First-principles data

crystal, space group, system, functional, remark, result, experiment
rocksalt TiN, -, -, PBEsol, -, cell length a 4.206 angstrom; density 5.522 g/cc; mean nearest-neighbour (NN) spacing 2.103 angstrom; shortest Ti–X distance (X any atom) 2.103 angstrom, "a = 4.244 Å, density 5.4 g/cm³ (cubic (fcc))"
tetragonal BaFe2As2, I4/mmm, -1.5% biaxial strain in the (001) plane, WC, doubtful, mean density of states in a window of roughly ±0.2 eV centred on E_F 0.733 states/eV per atom, -
Mn4AsP3, P-6m2, -, vdW-DF-cx, -, net spin moment 1.06 μB/atom, -
TiPtSe4, P21/m, on the lattice of SnPtSe4, LDA, doubtful, mean density of states in a window of roughly ±0.4 eV centred on E_F 0.369 states/eV per atom, -
α-SnO, -, +1.5% biaxial strain in the (001) plane, PBE+D3(BJ), -, wavenumber of the lowest-lying optical phonon at the Brillouin zone centre (negative if imaginary) 106.4 cm^-1, -
Sc2GaAl2N5, R3m, -, PBEsol, -, average electron effective mass 1.30 m_e, -
anatase-type ZrO2, I41/amd, -2% biaxial strain in the (110) plane, LDA, -, "strain energy E_s 5.990 meV per atom; average in-plane normal stress (+ tensile, − compressive) -3.463 GPa", -
Mg4CdZnO6, P2/m, -, LDA, doubtful, harmonic average of the effective mass of holes over crystal directions 1.127 m_e, -
BiSbTe4, P-6m2, -, LDA, -, mean density of states in a window of roughly ±0.2 eV centred on E_F 0.707 states/eV per atom, -
SrCdF4, P4/nmm, -, PET-MAD-S 1.6 (machine-learned potential), -, wavenumber of the lowest-lying optical phonon at the Brillouin zone centre (negative if imaginary) 50.00 cm^-1, -
Al6Ga2P7N, Cm, +3% shear strain between [001] and [010], PBE+D3, doubtful: it includes the strain energy of another functional's geometry, strain energy E_s 2.210 meV per atom, -
Ga3AsP2O12, C2, -, GLLB-SC, -, theoretical minimum direct energy gap 6.941 eV, -